First-principles data

| Compound | Space group | Case | Theory | N(E) within ~0.4 eV of E_F [states/eV per atom] |
|---|---|---|---|---|
| NbW3S6Se2 | Imm2 | Mo substituting for W (next to 6 S), 1 in 6 | DFT (LDA) | 0.285 |